Calculated properties

Q: What does transition-state theory on rev-vdW-DF2//r2SCAN+rVV10 give for the reaction O-H* + HfCp2Cl2 → O-Hf(C5H5)2Cl* + HCl (HfCp2Cl2 = dichlorobis(cyclopentadienyl)hafnium) at a full inhibitor layer of bis(dimethylamino)dimethylsilane (bound by SiMe2(NMe2)2 + H* → SiC4H12N* + C2H7N; 2.1 per nm²) on amorphous SiO2 film surface with an areal OH density of 4.1/nm² (surface cell area 1.45 nm², p = 10 Pa) (remark: not checked against measurements; an unconfirmed saddle; one patch of a glass that a learned potential made; the slab has a lower form; with estimated vibrations)?
A: The Arrhenius activation energy of the surface reaction starting from the adsorbed state at 250 °C is 1.79 eV, the log10 k_fwd (k_fwd in s⁻¹, adsorbed reactant) at 250 °C is -6.7, the log10 of the reverse rate constant in s⁻¹ at 250 °C is 11.3 and the log10 of the reaction probability per impingement at T = 250 °C is -17.6.

Q: What does transition-state theory on ωB97M-V//r2SCAN+rVV10 give for the reaction N-H* + Hf(NMe2)4 → N-Hf(NMe2)3* + HNMe2 (Hf(NMe2)4 = tetrakis(dimethylamido)hafnium) at a full inhibitor layer of butanoic acid (bound by nPrCOOH + NH2* → C4H7O2* + NH3; 4.3 per nm²), less one molecule per cell, on a-Si3N4 with 4.3 NH2/nm² and 4.3 NH/nm² (surface cell area 1.16 nm², p = 10 Pa) (remark: not checked against measurements; an unconfirmed saddle; its edge-sharing tetrahedra may be unusually reactive; one patch of a glass that a learned potential made; the slab has a lower form; with estimated vibrations)?
A: The Arrhenius activation energy of the surface reaction starting from the adsorbed state at 250 °C is 1.71 eV, the log10 k_fwd (k_fwd in s⁻¹, adsorbed reactant) at 250 °C is -7.9, the log10 of the reverse rate constant in s⁻¹ at 250 °C is 12.0 and the log10 of the reaction probability per impingement at T = 250 °C is -20.1.